Simulation summary

NaCl-type terbium(III) nitride, +1.6% [111] uniaxial strain, lateral dimensions fixed by PET-OMat-S (machine-learned potential) => strain energy 3.861 meV atom⁻¹, applied uniaxial stress (σ > 0 for tension) 4.996 GPa
ordered Ge1.5Si1.5N4 [#5], biaxially strained by -2% in the (010) plane by PET-OMat-S (machine-learned potential) => strain energy 8.240 meV atom⁻¹, direction-averaged in-plane stress σip (positive for tension) -6.107 GPa
InGaAlP3 [#156], biaxially strained by -3% in the (0001) plane by PET-OMat-S (machine-learned potential) => strain energy 20.88 meV atom⁻¹, direction-averaged in-plane stress σip (positive for tension) -5.130 GPa
Pt2NiAg2Cu7 [#47], -3.6% (001) biaxial strain, out-of-plane dimension fixed by SevenNet-0 (machine-learned potential) => strain energy 39.78 meV atom⁻¹, direction-averaged in-plane stress σip (positive for tension) -15.01 GPa
ordered Mg0.25Zn0.75O [#25], biaxially strained by +0.75% in the (001) plane by SCAN => strain energy 0.730 meV atom⁻¹, direction-averaged in-plane stress σip (positive for tension) 0.985 GPa
AlB7N8 [#35], under uniaxial strain of -0.5% in the [100] direction by MACE-MPA-0+D3(BJ) (machine-learned potential) (remark: doubtful: it relaxed to a cell whose proportions differ from the given one's by over 8%) => strain energy 0.399 meV atom⁻¹, applied uniaxial stress (σ > 0 for tension) -2.484 GPa
Ga3AlN4 [P-43m], +2% biaxial strain in the (001) plane by r2SCAN+D3(BJ) => strain energy 6.874 meV atom⁻¹, direction-averaged in-plane stress σip (positive for tension) 5.064 GPa
Zr4CP4 [#139], biaxially strained by +1.5% in the (001) plane by SevenNet-0 (machine-learned potential) => strain energy 0.209 meV atom⁻¹, direction-averaged in-plane stress σip (positive for tension) -0.383 GPa